Formula & Symmetry & Theory & Hole mass (in the ab plane) [m_e] & Hole mass (along c) [m_e] \\
\hline
AlGd$_3$S$_7$V & P6$_3$, hexagonal & r2SCAN & 12 & 0.91 \\